Ti3TaCo8 in P-4m2; SOGGA11; density of states within about 0.4 eV of the Fermi level: 1.431 states/eV per atom; largest spin moment on one atom: 0.000 μB
isoferroplatinum (FePt3), Rh on the Pt site (Rh_{Pt}), 1-in-24 replacement; r2SCAN (remark: not the ground state); density of states within about 0.4 eV of the Fermi level: 0.755 states/eV per atom; spin polarisation near the Fermi level: -24.00 %; net spin moment of the cell: 38.62 μB; largest spin moment on one atom: 3.576 μB
YbRh2 in Fd-3m, neutral Yb-site vacancy (V_{Yb}), supercell of 24 atoms; HSEsol; density of states within about 0.4 eV of the Fermi level: 0.890 states/eV per atom; spin polarisation near the Fermi level: -1.77 %; largest spin moment on one atom: 0.978 μB
TiRuIrSn in I-4m2, neutral Ir antisite on the Ru site (Ir_{Ru}), supercell of 32 atoms; HSE06; density of states within about 0.4 eV of the Fermi level: 0.245 states/eV per atom
ordered Zr0.25Ti0.75Te2 in R-3m; r2SCAN; density of states within about 0.4 eV of the Fermi level: 0.419 states/eV per atom
4Hc-TaSe2 in P6_3mc, Si on the Se site (Si_{Se}) (site 2 of 4), x_Si = 12.5%; MGGAC; density of states within about 0.4 eV of the Fermi level: 0.594 states/eV per atom
Sn3Ge4Si5 in Pm, C on the Ge site (C_{Ge}) (next to 2 Ge and 2 Si), 1-in-8 replacement; r2SCAN; density of states within about 0.4 eV of the Fermi level: 0.108 states/eV per atom
Ta2GaC MAX phase in P6_3/mmc, Cr on the Ta site (Cr_{Ta}), 1-in-16 replacement; r2SCAN; density of states within about 0.4 eV of the Fermi level: 0.373 states/eV per atom
V2Ir3Zn in P4/mmm, Au on the Zn site (Au_{Zn}), 1-in-4 replacement; MS0; density of states within about 0.4 eV of the Fermi level: 0.830 states/eV per atom
Nb2CrRuN2 in P4mm, neutral Ru antisite on the Cr site (Ru_{Cr}), supercell of 24 atoms; PBEsol; density of states within about 0.4 eV of the Fermi level: 0.698 states/eV per atom
MgNiSi in P4/nmm; PBEsol; density of states within about 0.4 eV of the Fermi level: 0.526 states/eV per atom
AlB2-type VB2 in P6/mmm, Br on the B site (Br_{B}), 1-in-16 replacement; LDA; density of states within about 0.4 eV of the Fermi level: 0.491 states/eV per atom
MgAg2Sn in P4/mmm, neutral Sn-on-Ag antisite, 32-atom cell; PBEsol; density of states within about 0.4 eV of the Fermi level: 0.315 states/eV per atom
WIr7 in Fm-3m, neutral Ir-site vacancy (V_{Ir}) (next to 12 Ir), supercell of 32 atoms; r2SCAN; density of states within about 0.4 eV of the Fermi level: 0.733 states/eV per atom
Mg6Ir in Cmcm, neutral Ir antisite on the Mg site (Ir_{Mg}) (next to 2 Ir and 7 Mg), supercell of 42 atoms; mBEEF; density of states within about 0.4 eV of the Fermi level: 0.445 states/eV per atom
Pt7In in Fm-3m, Ga on the In site (Ga_{In}), 1-in-8 replacement; SG4; density of states within about 0.4 eV of the Fermi level: 1.146 states/eV per atom